Computed values

formula	symmetry	system	method	result
SrCaCuO₃	Immm, orthorhombic	chemically disordered alloy	r²SCAN	average magnitude of the local Cu spin moment (atomic spheres) 0.47 μ_B
Cr₂Ga₀.₇₅Al₀.₂₅C	P6₃/mmc, hexagonal	chemically disordered alloy	r²SCAN	average magnitude of the local Cr spin moment (atomic spheres) 1.81 μ_B; average magnitude of the local Al spin moment (atomic spheres) 0.09 μ_B; average magnitude of the local Ga spin moment (atomic spheres) 0.09 μ_B
SrMo₀.₇₅Ru₀.₂₅O₃	P4/mmm, tetragonal	chemically disordered alloy	r2SCAN+U	average magnitude of the local Mo spin moment (atomic spheres) 1.01 μ_B; average magnitude of the local Ru spin moment (atomic spheres) 0.96 μ_B
Ba₂Ta₇.₅Nb₇.₅O₃₂	R3̄, rhombohedral	chemically disordered alloy	r²SCAN	average magnitude of the local Nb spin moment (atomic spheres) 0.05 μ_B
La3Ir0.125Nb0.875O7	Cmcm	random alloy	r²SCAN	average magnitude of the local Ir spin moment (atomic spheres) 0.81 μ_B
V₀.₇₅La₀.₂₅Pd₃	Pm3̄m, cubic	chemically disordered alloy	r²SCAN	average magnitude of the local V spin moment (atomic spheres) 1.91 μ_B
GdAl₀.₂₅Sc₀.₇₅O₃	Pnma, orthorhombic	chemically disordered alloy	r²SCAN	average magnitude of the local Gd spin moment (atomic spheres) 6.85 μ_B
Ta₁.₇₅Ru₀.₂₅O₅	C2/c, monoclinic	chemically disordered alloy	r²SCAN	average magnitude of the local Ru spin moment (atomic spheres) 1.33 μ_B